First-principles data

Compound & Symmetry & System & Method & Result \\
\hline
AgInTe2 & I-42d & Lu substituting for Ag, 1 in 8 & HSE06 & substitution energy E$_{sub}$ -0.08 eV \\
(010)-oriented CsBC$_2$F$_8$ surface & No. 11 & 3.8 Å thin film & AM05 & IP 6.62 eV \\
(001)-oriented LaIrAl$_2$ surface & No. 63 & 3.7 Å thin film & PBEsol & work function φ 3.59 eV \\
ZnVO$_3$ & No. 62 & - & r2SCAN & volume per atom 9.6 A^3/atom \\